Computed values

Formula & Symmetry & Functional & Result \\
\hline
Fe2TaGa & Fm-3m & DFT-r2SCAN & density ρ 11.30 g/cm^3; atomisation energy per atom 5.18 eV atom⁻¹; density of states at the Fermi level 0.399 per eV per atom \\
rhombohedral NaLi$_2$In$_3$Rh$_4$F$_{24}$ & R$\bar{3}$ & DFT-HSE06 & theoretical E$_{gap}$ 3.54 eV \\
rhombohedral Rh$_2$Sn$_3$S$_3$(31$\bar{4}$2) surface & R$\bar{3}$ & r²SCAN+rVV10 & specific surface energy 1.24 J m⁻² \\
monoclinic La$_2$CrO$_6$ & C2/c & DFT-r2SCAN & modulus of rigidity 37 GPa; Young's modulus E 100 GPa \\